First-principles data

FeIn5 in No. 140 by PET-OMat-S (machine-learned potential) -> volume 22.6 A^3/atom
ZnRhSi2 in No. 129, [010] axis strained uniaxially by +1.5% by HSE -> volume 14.5 A^3/atom
Ti2VSnSe8 in P3m1 by rev-vdW-DF2 -> volume 22.7 A^3/atom
ZrNb2N in No. 129 by r²SCAN -> volume 15.4 A^3/atom
Hg2Al2SeTe3 in No. 5 by GGA-PBEsol -> volume 28.5 A^3/atom
HgZnSeTe in No. 25 by PBEsol+D3(BJ)+U -> volume 26.8 A^3/atom
Ta4B3P in No. 166 by GGA-PBEsol -> volume 12.9 A^3/atom
Ca2Ni6Cu3Ag in No. 44 by r²SCAN -> volume 14.4 A^3/atom